Calculations on a top In atom (originally bonded to 6 F) carrying 2 OH (the surface has 2 F fewer) on InF$_{3}$(01$\bar{1}$2) facet (surface unit cell of 1.17 nm²) with r²SCAN+rVV10 yield a Bader charge on In of 2.16 e, a total Bader charge of the ligands of -1.25 e, an outward shift of the In atom of -0.03 angstrom, a smallest bond length linking the indium atom to the surface of 2.09 angstrom and a number of surface bonds retained by the In atom of 4.